{"formula": "SnGe", "sg": "F-43m", "case": "(110) surface, 6.5 Å film, hydrogen-capped", "xc": "HSE06", "calculated band gap [eV]": 1.67}
{"formula": "maslovite (PtBiTe)", "case": "(001) face, thickness t = 6.8 Å", "xc": "PBE", "average nearest-neighbour interatomic distance [Å]": 2.709, "film thickness t from the outermost nuclear positions [Å]": 5.340, "minimum distance between any two atoms [Å]": 2.647}
{"formula": "orthorhombic FeCoNi(100) surface", "sg": "Imm2", "case": "thickness t = 3.7 Å", "xc": "PBE", "work function φ [eV]": 4.31}
{"formula": "AgInS2", "sg": "Pna21", "case": "(010) surface, 16.3 Å film", "xc": "PBEsol", "VBM depth below vacuum [eV]": 5.72}